DFT results

Calculations on Ca6Zn2N [Fm-3m, no. 225] with r2SCAN+rVV10 (remark: doubtful) yield a density of states within about 0.2 eV of the Fermi energy of 0.751 states/eV per atom.
Calculations on Bi2S2Te [I4/mmm, no. 139] with DFT (PBEsol) yield a density of states within about 0.2 eV of the Fermi energy of 0.317 states/eV per atom.
Calculations on BaSrCrSnO6 [F-43m, no. 216] (under biaxial strain of +1.5% in the (001) plane) with r2SCAN meta-GGA yield a density of states within about 0.2 eV of the Fermi energy of 0.429 states/eV per atom, a spin polarization near EF of 100 %, a max. atomic spin moment ms of 2.108 μB, a total energy per atom referenced to zero strain of 4.112 meV atom⁻¹ and a mean in-plane stress (negative in compression) of 3.977 GPa.
With AM05, we obtain for Co3Ni [R-3m, no. 166] (under biaxial strain of +1.5% in the (0001) plane) a density of states within about 0.2 eV of the Fermi energy of 1.145 states/eV per atom, an average Fermi velocity of 2.912 10⁵ m/s, a spin polarization near EF of -72.12 %, a max. atomic spin moment ms of 1.626 μB, a total energy per atom referenced to zero strain of 7.354 meV atom⁻¹ and a mean in-plane stress (negative in compression) of 8.049 GPa.
With DFT (PBEsol), we obtain for Au3BiSe4 [I-42m, no. 121] a density of states within about 0.2 eV of the Fermi energy of 0.589 states/eV per atom.
Calculations on In2Al3N4P [I-4m2, no. 119] with r2SCAN meta-GGA yield a density of states within about 0.2 eV of the Fermi energy of 0.048 states/eV per atom.
With DFT (PBEsol), we obtain for KCu3S2 [R-3m, no. 166] a density of states within about 0.2 eV of the Fermi energy of 0.132 states/eV per atom.
With r2SCAN meta-GGA, we obtain for Rb2AgNiF6 [Fm-3m, no. 225] a density of states within about 0.2 eV of the Fermi energy of 0.140 states/eV per atom, a spin polarization near EF of 100 % and a max. atomic spin moment ms of 1.376 μB.
Calculations on CrMoSi3C5 [R3m, no. 160] with SCAN+rVV10 yield a density of states within about 0.2 eV of the Fermi energy of 0.124 states/eV per atom, a spin polarization near EF of 10.41 % and a max. atomic spin moment ms of 2.176 μB.
With DFT (PBEsol), we obtain for NbCu2 [Fd-3m, no. 227] a density of states within about 0.2 eV of the Fermi energy of 1.289 states/eV per atom, a spin polarization near EF of -17.27 %, a G_Hill of 67.98 GPa, a Young's modulus E in the Hill approximation of 181.4 GPa, a C11 of 276.3 GPa and a C12 of 135.1 GPa.
Calculations on BaGd2Se3 [P-3m1] with PBEsol+SOC (remark: not the ground state) yield a density of states within about 0.2 eV of the Fermi energy of 1.263 states/eV per atom, a max. atomic spin moment ms of 6.611 μB and a largest single-atom μ_orb (magnitude) of 0.259 μB.
With OFR2, we obtain for AlNi2Cu5 [C2/m, no. 12] (at a pressure of 20 GPa) a density of states within about 0.2 eV of the Fermi energy of 0.371 states/eV per atom.
Calculations on CoTi2S4 [C2/m] with BEEF-vdW yield a density of states within about 0.2 eV of the Fermi energy of 0.647 states/eV per atom.
Calculations on CsPtF6 [R-3m, no. 166] (-1% uniaxial deformation along [1-100]) with DFT (PBEsol) yield a density of states within about 0.2 eV of the Fermi energy of 1.644 states/eV per atom, a total energy per atom referenced to zero strain of 0.306 meV atom⁻¹ and a uniaxial normal stress (compression negative) of -0.253 GPa.
Calculations on RhGe [F-43m] with r2SCAN meta-GGA yield a density of states within about 0.2 eV of the Fermi energy of 0.371 states/eV per atom, an average Fermi velocity of 8.835 10⁵ m/s and an energy relative to the Pnma phase of 527.5 meV atom⁻¹.
Calculations on BaSrScRuO6 [F-43m, no. 216] with PBEsol+SOC (remark: not the ground state) yield a density of states within about 0.2 eV of the Fermi energy of 0.288 states/eV per atom, a max. atomic spin moment ms of 1.668 μB and a largest single-atom μ_orb (magnitude) of 0.031 μB.
Calculations on Rb2AgRuF6 [Fm-3m, no. 225] with MS1 yield a density of states within about 0.2 eV of the Fermi energy of 0.833 states/eV per atom, a spin polarization near EF of -100 % and a max. atomic spin moment ms of 0.831 μB.
With HSE06 hybrid DFT, we obtain for D0a NbNi3 a density of states within about 0.2 eV of the Fermi energy of 0.399 states/eV per atom.
Calculations on ZrTiSe4 [P2/m] with vdW-DF-cx yield a density of states within about 0.2 eV of the Fermi energy of 0.193 states/eV per atom.
With DFT-LDA, we obtain for ZrRh5 [Cmmm, no. 65] a density of states within about 0.2 eV of the Fermi energy of 1.172 states/eV per atom.
Calculations on Ti5ZnPb2 [I4/mmm] (on the lattice of Ti5ZnGa2) with DFT (PBEsol) yield a density of states within about 0.2 eV of the Fermi energy of 0.919 states/eV per atom.
With DFT (PBEsol), we obtain for InCrFBrCl [Pmm2, no. 25] (non-spin-polarized) a density of states within about 0.2 eV of the Fermi energy of 1.645 states/eV per atom and an E − E(FM start) of 2004 meV per Cr atom.
With BEEF-vdW, we obtain for ZrMnGe [I4/mmm] a density of states within about 0.2 eV of the Fermi energy of 0.899 states/eV per atom, a spin polarization near EF of -30.63 % and a max. atomic spin moment ms of 2.669 μB.
Calculations on RhNiCu3Al5 [P4mm, no. 99] (under biaxial strain of +2% in the (100) plane, other dimensions fixed) with HSE06 hybrid DFT yield a density of states within about 0.2 eV of the Fermi energy of 0.244 states/eV per atom, a total energy per atom referenced to zero strain of 8.785 meV atom⁻¹ and a mean in-plane stress (negative in compression) of 5.293 GPa.